* orthorhombic InBF4 (space group Pnma, orthorhombic), (001) surface plane: DFT (r2SCAN) ionization potential 7.05 eV
* monoclinic Sr2TmBiO6 (space group P21/c, monoclinic), (10-1) surface plane: DFT (r2SCAN) γ_surf 1.27 J/m^2
* Cd24Be5SnSe30 (space group C2): HSEsol calculated electronic band gap E_g with SOC included 0.97 eV, ρ 5.62 g/cm3, energy above the lowest-energy combination of other phases 41 meV per atom
* orthorhombic Mo2O4(PO4) (space group P212121, orthorhombic): r2SCAN+U (remark: the magnetic order is undecided) max. atomic moment 0.50 Bohr magnetons, μ_0M_s 0.08 T, absolute spin polarisation at the Fermi level 100 %, energy by which FM order is favored over the best competing order 1 meV per magnetic atom
* triclinic Sc11Ga20CrO48 (space group P1, triclinic): DFT (r2SCAN) ρ 5.26 g/cm3, energy above the lowest-energy combination of other phases 69 meV per atom, cohesive energy of the solid 5.65 eV atom⁻¹
* Ti3AgN (space group Pm-3m), (100) surface: DFT (r2SCAN) r²SCAN adsorption energy of F -2.637 eV
* monoclinic CuNbO3 (space group C2/m, monoclinic): DFT (r2SCAN) r2SCAN-calculated ε_inf 5.78
* Pd48SbP15 (space group Cm), no spin: DFT (r2SCAN) volume per atom 14.8 Å^3/atom